Compound; Space group; Functional; Result
C6H12K2MnN8O16; P-1; r2SCAN+U+rVV10; "fully spin-polarised energy range at the top of the valence band 0.59 eV; energy separation between the spin-up and spin-down conduction band minima 0.02 eV"
NdCu₂Si₂; I4/mmm; r²SCAN; ΔHf -0.6 eV/atom
C₂₆H₃₆Br₂N₄O₆; P-1; r2SCAN+rVV10; "density-of-states mass of conduction electrons 3.3 m_0; effective conduction band density of states (300 K) 1.5e+20 per cm³; energy offset of the second conduction band from the first 0.28 eV; effective mass of holes 26 m_0; valence-band density-of-states effective mass 13 m_0; valence band effective density of states Nv at room temperature 1.1e+21 per cm³"
MgIrAl; P-62m; r²SCAN; "density of states at the Fermi energy including spin-orbit interaction 0.29 per eV per atom; cohesion energy calculated with SO coupling 4.48 eV/atom"
AcHgH₂F₈; P-1; r²SCAN; spacing between the uppermost valence band and the next one of like spin 0.06 eV
Ca₅Ta₄O₁₅; P-3c1; r2SCAN shifted to the HSE06 gap; "refractive index at 589 nm (E ⊥ c) 2.10; refractive index at 589 nm for light polarized along c 2.00"
Ca₂InTaO₆; C2/m; r²SCAN; stiffness matrix element C46 -0.6 GPa
V₅Ge₂As; I4/mcm; r²SCAN; density of states at the Fermi level 0.77 per eV per atom
CsXeF₇; P2₁3; r²SCAN; "density-of-states mass of conduction electrons 26 m_0; effective conduction band density of states (300 K) 3.4e+21 per cm³; energy offset of the second conduction band from the first 0.00 eV; effective mass of holes 20 m_0; valence-band density-of-states effective mass 30 m_0; valence band effective density of states Nv at room temperature 4e+21 per cm³"
Sc₂S; Pnma; r²SCAN; atomic volume 19 Å^3/atom
SrS₂; I4/mcm; r²SCAN; "effective mass of electrons in the (001) plane 0.43 m_0; electron effective mass along the c axis 1.7 m_0"
Rb₂PtS₂; Immm; r2SCAN+rVV10; incompressibility 41 GPa
Cu₅Si; P-62m; r²SCAN; "reflectivity for light of wavelength 450 nm 47 %; reflectivity for light of wavelength 550 nm 65 %; reflectivity for light of wavelength 633 nm 71 %; reflectivity for light of wavelength 650 nm 71 %"
Ni₄RhPt₄; I4/mmm; r²SCAN; "Ni atomic magnetic moment μ(Ni) 1.00 Bohr magnetons; Rh atomic magnetic moment μ(Rh) 1.10 Bohr magnetons; Pt atomic magnetic moment μ(Pt) 0.40 Bohr magnetons"
Ca₂PtGa₃; P6₃/mmc; r²SCAN; "Im ε_inter at ħω = 3 eV 16; Im ε_inter at ħω = 5 eV 7.4"
Y5IrAg4; P4/mmm; r²SCAN; "Y–Ir nearest-neighbor distance 2.99 angstrom; Y–Ag nearest-neighbor distance 3.12 angstrom"